At the PBE level, Li2IrOsO6 [R-3, #148] (-2% equibiaxial strain in (0001)) shows a lattice strain perpendicular to the (0001) planes of 2.132 %.
According to rev-vdW-DF2, hexagonal boron nitride (+3% equibiaxial strain in (0001)) has a lattice strain perpendicular to the (0001) planes of 0.469 %.
According to LDA, MnSiSb2 [P3m1, #156] (+1.5% equibiaxial strain in (0001)) has a lattice strain perpendicular to the (0001) planes of -1.050 %.
According to r2SCAN+D3(BJ), W2SSeTe2 [P3m1, #156] (+3% equibiaxial strain in (0001)) has a lattice strain perpendicular to the (0001) planes of -1.239 %.
At the r2SCAN+D3(BJ) level, GeSnS3Se [P3m1, #156] (-1.5% equibiaxial strain in (0001)) shows a lattice strain perpendicular to the (0001) planes of 1.106 %.
At the PBE level, Bi2RuFeO6 [R3, #146] (-1.6% equibiaxial strain in (0001)) shows a lattice strain perpendicular to the (0001) planes of 2.531 %.
At the rev-vdW-DF2 level, C [R-3m] (-2% biaxial strain in the (0001) plane) shows a lattice strain perpendicular to the (0001) planes of -0.540 %.
At the PBEsol level, LiI (lithium iodide) [P63mc, #186] (-1.5% equibiaxial strain in (0001)) shows a lattice strain perpendicular to the (0001) planes of 1.521 %.